| formula | space group | system | functional | remark | ionization potential [eV] |
|---|---|---|---|---|---|
| Hf2ON2 | I4/mmm | (100) surface, ending in Hf2ON2 over Hf2ON2, from the bulk band edges | r2SCAN | - | 5.0 |
| Cu2MgSnTe4(1 1 0) surface | I-4 | terminated by half a layer of Te, with Te and CuSn beneath, from the bulk band edges | HSE06 | - | 5.2 |
| rhombohedral CsGeCl3(10-10) surface | - | Cl-terminated, with CsGe beneath, from the bulk band edges | r2SCAN+rVV10 | - | 5.2 |
| Y2Mo4O15(0 1 0) surface | P2_1/c | O-terminated, with O, O, Mo, O and O beneath, from the bulk band edges | r2SCAN | - | 9.0 |
| Mg2ZnTe3(3 3 -1) surface | Cc | Mg2ZnTe3-terminated, with Mg2ZnTe3 beneath, from the bulk band edges | HSE06 | - | 6.1 |
| Bi4CoAl7O18 | P2 | (001) surface, ending in Bi (out of BiAl) over 2 O, Al (out of BiAl), O, O and Al2O, from the bulk band edges | r2SCAN+U | - | 5.7 |
| Ba2ZnBi2 | Ibam | (010) surface, ending in Ba over Bi, from the bulk band edges | HSE06 | - | 3.0 |
| HfTi2Pd4Sb4(1 0 1) surface | I-42m | terminated by half a layer of Sb, with Pd beneath, from the bulk band edges | HSE06 | - | 4.8 |
| monoclinic Ga2S3(0 1 0) surface | Cc | Ga-terminated, with GaS3 beneath, from the bulk band edges | HSE06 | - | 6.7 |
| In7S10 | R32 | (11-20) surface, ending in 2 S over 2 In, from the bulk band edges | HSE06 | - | 7.3 |
| Y2NiAlO6(0 0 1) surface | P2_1/c | terminated by half a layer of O, with Y2O2 beneath, from the bulk band edges | r2SCAN+U | - | 6.3 |
| Mg3In2Se6(11-20) surface | R3 | In2Se3-terminated, with Mg2Se2 beneath, from the bulk band edges | HSE06 | - | 6.4 |
| L-SbOF | Pnma | (102) surface, ending in half a plane of Sb over F (out of OF), O and Sb, from the bulk band edges | r2SCAN+rVV10 | - | 5.4 |
| MgGa2GeN4(0 0 1) surface | I-42m | terminated by half a layer of Ga, with 2 N beneath, from the bulk band edges | HSE06 | - | 5.3 |
| Tl2CO3(0 0 1) surface | C2/m | O-terminated, with Tl beneath, from the bulk band edges | r2SCAN+rVV10 | - | 5.9 |
| SrGe2(0 0 1) surface | Pnma | Sr-terminated, with 2 Ge beneath, from the bulk band edges | r2SCAN | - | 3.1 |
| SrAl4O7(1 0 0) surface | Pmn2_1 | SrO-terminated, with Al beneath, from the bulk band edges | r2SCAN | - | 6.6 |
| K2CuF4(1 0 0) surface | Cmce | F-terminated, with K beneath, from the bulk band edges | HSE06 | - | 6.0 |
| ilmenite-type MnSnO3 | R-3 | (0001) surface, ending in Mn over 3 O, from the bulk band edges | r2SCAN+U | - | 4.9 |
| fergusonite CeNbO4(1 1 -1) surface | - | O-terminated, with Nb beneath, from the bulk band edges | r2SCAN+U | - | 5.6 |
| Nd2HgO4(1 0 0) surface | C2/m | O-terminated, with O and NdHg beneath, from the bulk band edges | HSE06 | 4f levels left out | 6.9 |
| AgCd2InSe4 | I-42m | (001) surface, ending in half a plane of Cd over 2 Se, from the bulk band edges | HSE06 | - | 5.8 |
| Li2Ti6O13 | C2/m | (20-1) surface, ending in Li (out of LiO) over O, O (out of LiO) and Ti, from the bulk band edges | r2SCAN | - | 6.2 |
| spodumene (LiAlSi2O6) | - | (1 1 0) surface, O-terminated, with AlO beneath, from the bulk band edges | HSE06 | - | 9.1 |